Formula	Case	Method	Remark	Infrared intensity (per cell, field normal to the surface) [km/mol]
(101)-oriented alpha-cristobalite SiO2 with 4.9 Q3 Si-OH surface sites per nm²	band of the O-H stretch of hydrogen-bonded OH bonded to Hf and Si (one mode per cell) at the reacting site before the step O-HfCl3* + H2O2 → O-HfCl2(OOH)* + HCl (earlier: HfCl4 binds at O-H and loses Cl as HCl), computational cell 1.6 nm² in area	HSE06-D3(BJ)	not checked against measurements	0.2